compound & symmetry & system & method & remark & result & experiment \\
\hline
cubic Laves phase LuCo2 & Fd-3m & - & LDA & - & density of states within about 0.2 eV of the Fermi level 1.414 states/eV per atom; spin polarisation near the Fermi level -46.10 %; largest spin moment on one atom 0.940 μB & - \\
tetragonal MgTiO$_{3}$ & P4mm & at 5 GPa & GW (G₀W₀@PBE) & - & calculated smallest direct gap 5.014 eV & MgTiO3 (R-3) at ambient pressure: band gap = 3.7 eV (298 K) \\
cubic Pt & Fm$\bar{3}$m & - & PBEsol & - & density of states within about 0.2 eV of the Fermi level 1.768 states/eV per atom; mean Fermi velocity 4.333 10⁵ m/s; shear modulus (Hill average) 68.30 GPa; Young's modulus (Hill average) 190.1 GPa; elastic constant C11 363.8 GPa; elastic constant C12 257.1 GPa & shear modulus = 61 GPa (fcc), Young's modulus = 165 GPa (298 K), C11 = 347 GPa (cubic, single crystal, 298 K), C12 = 251 GPa (fcc) \\
hexagonal WMoS$_{2}$Se$_{2}$ & P$\bar{6}$m2 & - & GFN1-xTB (tight binding) & doubtful: it relaxed to a cell whose proportions differ from the given one's by over 8% & lowest optical phonon at the zone centre (negative if imaginary) 24.30 cm⁻¹ & - \\
PbZrO3 & P4mm & - & PBE & - & density 7.683 g/cm³; mean distance to the nearest neighbour 2.150 Å; lattice constant a 4.163 Å; lattice constant c 4.319 Å; mean distance from the O site to its first shell of neighbours 2.082 Å & PbZrO3 (Pbam): density = 8.3 g/cm³ \\
CuInW2O8 & P2 & - & PBE+U & doubtful & electron effective mass 2.36 m_e & - \\
rhombohedral Sc$_{4}$GaN$_{5}$ & R$\bar{3}$m & - & PET-OMAD-S (machine-learned potential) & - & formation energy -1.71 eV/atom & - \\
tetragonal Fe$_{2}$Pt$_{3}$Ni$_{3}$ & P4mm & [001] axis strained uniaxially by +2% & AM05 & - & magnetic moment 1.14 μB/atom & - \\